Compound  Symmetry  System  Functional  Result
IrBaF$_{6}$  R-3m, no. 166  -  DFT (r2SCAN)  a-axis length 7.486 Å; unit cell dimension c 7.260 Å; density ρ 6.271 g/cm3; mean nearest-neighbour distance 2.057 Å; min. Ir–1NN distance 1.953 Å; distance from Ir to its farthest first-shell neighbor 1.953 Å
Ti2FeIr2CuGa2  P-4m2  P-4m2 order with 67% unlike pairs  DFT-PBEsol  a-axis length 4.299 Å; unit cell dimension c 5.871 Å; density ρ 11.31 g/cm3; mean nearest-neighbour distance 2.592 Å
Zr4Ti4CuAg3  Cm  -  DFT (r2SCAN)  a-axis length 8.840 Å; unit cell dimension b 8.832 Å; unit cell dimension c 6.163 Å; density ρ 6.974 g/cm3; mean nearest-neighbour distance 2.816 Å; lattice angle β of the conventional cell 111.0 °
Mo$_{3}$Ta$_{4}$  C2/m, no. 12  biaxially strained by +0.5% in the (001) plane  DFT (r2SCAN)  a-axis length 10.39 Å; unit cell dimension b 3.241 Å; unit cell dimension c 7.134 Å; density ρ 14.11 g/cm3; mean nearest-neighbour distance 2.757 Å; min. Mo–1NN distance 2.744 Å